1. ordered Cs₀.₅Li₀.₅BC₇ [Pmm2]: DFT (r2SCAN) volume 12.1 Å³/atom
2. Rh2Pd5Au6Hg2Cd12 [Cmmm]: DFT (PBEsol) E_form -0.24 eV atom⁻¹
3. Ca₂GeS₃ [P3̄m1]: r²SCAN+rVV10 volume 22.0 Å³/atom
4. ordered Cu₂Sn₀.₁₂₅Si₀.₈₇₅O₃ [P1]: B3LYP net magnetization 0.00 μB per atom
5. K₂SnMo₂O₈ [P1]: hybrid DFT (HSE06) E_form -1.93 eV atom⁻¹
6. CaWO4 [I41/a]: r²SCANh theoretical band-gap energy 5.53 eV
7. Sc₃O [P6₃/mcm]: DFT (r2SCAN) incompressibility 87 GPa
8. Sc₂Co₂NiSi(112) slab [Cmcm]: RPBE (remark: on (112), next to Co, Ni and Sc) DFT-RPBE N₂ dissociation barrier relative to the adsorbed molecule 0.92 eV, RPBE transition-state energy for N₂ dissociation -0.03 eV, DFT-RPBE energy of side-by-side N₂ dissociation products -1.67 eV
9. Mg3Cr2O9 [Cmcm]: hybrid DFT (HSE06) theoretical band-gap energy 3.99 eV
10. Na₂Ba₃Bi₂Zn₂Zr₂O₇ [I4/mmm]: DFT (r2SCAN) volume 19.0 Å³/atom
11. ThSi₃N(101̄2) slab [P3̄m1]: DFT (r2SCAN) γ_surf 1.27 J m-2
12. NaReN₂F [P4/mmm]: DFT (PBEsol) ρ 7.01 g cm⁻³, E_compound − E_competing phases 533 meV per atom, density of states at the Fermi energy 0.29 per eV per atom